Computed values

At the r²SCAN+rVV10 level, orthorhombic CsZnInSe3 (Cmcm, No. 63) shows a bulk modulus B0 of 29 GPa. According to HSE06, CaBi2Se4 (P2/m) has a calculated smallest direct band-gap energy Eg,dir of 1.59 eV, a mass per unit volume of 6.17 g/cm3 and a signed distance to the hull of all other phases (positive above) of 56 meV/atom. At the r2SCAN level, tetragonal Sm2ErSi2 (P4/mbm, No. 127) shows a G of 54 GPa and an E-modulus of 132 GPa. According to G0W0@r²SCAN, Mg5ZnO6 (C2/m) has a calculated Eg^QP (G₀W₀) of 6.78 eV. According to r2SCAN, a neutral Cd vacancy in ilmenite CdSnO3 (R-3) (Cd-rich) has a formation energy E_f of 6.53 eV. According to r2SCAN, a neutral V_Ga center in hexagonal NaAu6Ga4 (P-6m2, No. 187) has a M_tot(with vacancy) − M_tot(pristine) of 0.00 μB. According to r2SCAN, orthorhombic Ti2AlB2 (Cmmm, No. 65) has a bulk modulus B0 of 178 GPa. At the r2SCAN level, monoclinic Fe4Co (C2/m, No. 12) shows a largest atomic magnetic moment of 2.89 μB, a volume magnetization μ0M of 2.51 T, an abs((N_↑ − N_↓)/(N_↑ + N_↓)) at EF of 47 % and a magnetic energy difference ΔE = E_other − EFM (lowest-energy other order) of 155 meV per magnetic atom.